First-principles data

- trigonal Mg4 O8 Pb1 Si1 (No. 156): RS-DDH theoretical VBM–CBM gap 4.77 eV
- B3AlP2Sb2 (P3m1): DFT-HSE06 theoretical VBM–CBM gap 0.00 eV